{"formula": "a single Sn adatom on Si(100)-(2×1), with one H on each dimer atom", "xc": "DFT-PBEsol", "remark": "the same calculation in r2SCAN+rVV10 missed its lab check on barriers; a lower route may have been missed", "hopping diffusion barrier in the easiest direction [eV]": 1.240}
{"formula": "OsAl", "sg": "#221", "case": "freestanding (110) thin film (t = 4.03 nm), at 300 K, for charge transport in the [1-10] direction in a slab of 19 atomic planes", "xc": "DFT-r2SCAN", "remark": "not checked against measurements", "ballistic conductance per width [G₀/nm]": 48.0, "ballistic conductance per cross-sectional area [×10¹⁵ S/m²]": 0.923, "ratio to the bulk's ballistic conductance per area": 0.680, "ratio to the bulk's conductivity (at the same constant relaxation time)": 0.549}
{"formula": "Sn on B's site beside O on N's site in free-standing monolayer h-BN", "xc": "r2SCAN+rVV10", "remark": "the conduction band edge is a weakly bound state; such values missed their lab check", "transition level below conduction band (+1/0) [eV]": 5.71, "transition level below conduction band (0/-1) [eV]": 0.64}
{"formula": "fluorinated monoclinic HfO2(001), with 7.6 bridging F per nm²", "case": "N atom (bonded to 2 H and C, and to Hf of the surface; donating an H bond to O) of intact adsorbed aniline, coverage 0.95 per nm²", "xc": "HSE06 ΔSCF on r2SCAN+rVV10 geometries", "remark": "not checked against measurements; one of several forms of this termination; the surface is metastable, as it has a lower form", "core-level N 1s binding-energy shift (relative to N bonded to 2 H and C in gaseous aniline) [eV]": 0.70}
{"formula": "amorphous In-Zn-O with In:Zn = 2:1", "case": "In atom (bonded to 5 O; 3.73 Å from the defect) at an O vacancy holding one H (charge -1; as H on metal; the missing O was bonded to 3 In; nearest metals In at 1.8 Å, In at 2.1 Å, In at 2.7 Å, In at 3.5 Å and In at 3.6 Å)", "xc": "DFT-r2SCAN", "remark": "not checked against measurements; a learned potential made the glass; it may ionize in a larger cell; metals trap two of the electrons, and in HSE06 such forms are almost never as stable as charge +1; without the cell's charged background, about 0.2 eV higher per unit of positive charge; with the core hole its sign may differ", "initial-state In 1s binding-energy shift (relative to its element's mean in the defect-free film) [eV]": 0.16, "initial-state In 1s binding-energy shift (relative to the same atom without the defect) [eV]": -0.02}
{"formula": "Pt (platinum)", "sg": "#225", "case": "Vac_Pt-Pd_Pt, most stable configuration on the diffusion path", "xc": "DFT-PBEsol", "remark": "a rival form or path lies close; this method missed its lab check", "relaxation volume [Å³]": -7.3}
{"formula": "a-SiO₂ with 4.1 surface OH sites per nm²", "case": "band of the O-H stretch of OH bonded to Si (2 modes per cell) at the reacting site after the step O-H* + O-MoOCl3* → (O)2MoOCl2* + HCl (earlier: MoOCl4 binds at O-H and loses Cl as HCl), cell area 1.5 nm²", "xc": "r2SCAN+rVV10", "remark": "one small patch, and a learned potential made the glass; the product may have lower forms", "mean length of the stretching bonds [Å]": 0.960, "Cartesian force constant between the bond's two atoms (along the bond) [eV/Å²]": 50.7}
{"formula": "Nb on Ni's site in amorphous Ni55W45", "case": "mean over sites", "xc": "PBEsol on r2SCAN geometries", "remark": "not checked against measurements; a learned potential made the glass; only 2 sites gave a value; sites were chosen for an easy hop of the host's atom", "binding energy to a neighbouring Ni vacancy (positive if they attract) [eV]": 0.17}
{"formula": "alpha-alumina", "sg": "#167", "case": "Zr_Al-Hf_Al, charge 0, atom: Hf with 6 O at 2.06 to 2.15 Å and 1 Zr at 2.60 Å, part of the defect", "xc": "r2SCAN ΔSCF", "remark": "such values missed their lab check, which had only other elements; the frozen core may make Hf's shifts 10 to 20% too large; less sure, as charge may have moved towards the hole", "core-level Hf 4f binding-energy shift (relative to Hf on Al's site at charge +1) [eV]": -2.85, "final-state (screening) part of the Hf 4f shift (relative to Hf on Al's site at charge +1) [eV]": -0.55}
{"formula": "NaCl-type GaN with 4.17% Ca and 4.17% Sn substitution on the cation sublattice", "case": "cell and ions relaxed to zero stress, single Ga₄₄Ca₂Sn₂N₄₈ SQS cell", "xc": "DFT (LDA)", "remark": "the same calculation in r2SCAN+rVV10 missed its lab check", "energy relative to the wurtzite phase [meV per formula unit]": 764.7}
{"formula": "amorphous Ga-Zn oxide (Ga:Zn = 2:1)", "case": "Ga atom (bonded to 4 O; 3.28 Å from the defect) at an O vacancy holding one H (charge +1; as H on metal; the missing O was bonded to 2 Ga and 2 Zn; nearest metals Ga at 1.7 Å, Ga at 2.2 Å, Zn at 2.5 Å, Zn at 2.5 Å and Zn at 2.9 Å)", "xc": "DFT-r2SCAN", "remark": "not checked against measurements; a learned potential made the glass; without the cell's charged background, about 0.2 eV higher per unit of positive charge; with the core hole its sign may differ", "initial-state Ga 1s binding-energy shift (relative to its element's mean in the defect-free film) [eV]": -0.23, "initial-state Ga 1s binding-energy shift (relative to the same atom without the defect) [eV]": 0.14}
{"formula": "outward migration of fluorine at Mo(100)", "case": "F coverage 10.1 atoms/nm² (8 per cell), most weakly bound atom moving from its most stable subsurface site (depth ≤ 2.15 Å) to its most stable surface site, the rest staying adsorbed", "xc": "BEEF-vdW on rescaled rev-vdW-DF2 geometries", "remark": "not checked against measurements; a lower route may have been missed; the saddle leads to a state with another adatom moved", "overall barrier (without zero-point energy) [eV]": 0.00}
{"formula": "Langmuir–Hinshelwood step Si₃H₈* + F* → SiH₃SiH₂SiH₂* + HF* on F-precovered (15.7 F per nm²), Si-terminated TaSi₂(10-12)", "case": "surface cell area 1.53 nm²", "xc": "r2SCAN+rVV10//rev-vdW-DF2", "remark": "the same calculation in rev-vdW-DF2 missed its lab check on clean surfaces' barriers; the surface itself rearranges; the layer rearranges into a lower form than its reference; an adsorbed state may be short-lived; it may split as it lands; the layer rearranges into a higher form than its reference, and a lower one may exist; the layer has a lower arrangement that the search missed; the barrier may be far too high, as the path may not begin at the reactant's lowest pose; the search may have missed a lower arrangement of the layer; may include a further rebuilding of the surface", "activation barrier from the separately adsorbed reactants [eV]": 3.74}
{"formula": "CH₃OH* → CH₃O* + H* on Rh(100)", "xc": "harmonic transition-state theory on r2SCAN+rVV10//rev-vdW-DF2", "remark": "the same calculation in rev-vdW-DF2 missed its lab check on barriers", "log10 of the forward rate constant in s⁻¹ (200 °C)": 9.4, "log10 of the forward rate constant in s⁻¹ (300 °C)": 9.9, "log10 of the forward rate constant in s⁻¹ (400 °C)": 10.3, "log10 of the backward rate constant in s⁻¹ (300 °C, per site at unit coverages)": 5.2, "log10 of the reaction probability per collision from the gas (300 °C)": 0.0}
{"formula": "polar tetragonal (P4mm) BaTiO₃(001) slab between the (001) faces of two short-circuited chromium electrodes", "case": "16 cation planes thick, ending in TiO2 below and BaO above, bcc Cr strained to fit the film, abrupt single-domain model, polarized away from the top interface, reached by spontaneous reversal from the opposite polarity", "xc": "LDA on r2SCAN+rVV10 geometries", "remark": "the same calculation in HSE06 missed its lab check; carriers spilled into the film in r2SCAN+rVV10, so barriers and fields reflect a pinned band edge, not the interface; electrons in the film probably pin an interface's barrier", "electron barrier (interface that the polarization points away from) [eV]": -0.52, "electron barrier (interface that the polarization points toward) [eV]": 0.00, "hole barrier (interface that the polarization points away from) [eV]": 2.31, "hole barrier (interface that the polarization points toward) [eV]": 1.78}
{"formula": "RhSi (rhodium silicide)", "sg": "#62", "case": "gold diffusion by exchange with a vacancy, at a Si lattice site with a paired Si vacancy, cell axes ordered b < a < c", "xc": "DFT-r2SCAN", "remark": "not checked against measurements; activation energies built on it missed their lab check", "migration barrier (along [010]) [eV]": 0.87, "upper bound on the migration barrier (in all three dimensions) [eV]": 2.05, "top of the highest hop in which the guest moves (above the lowest guest-vacancy pair) [eV]": 0.21}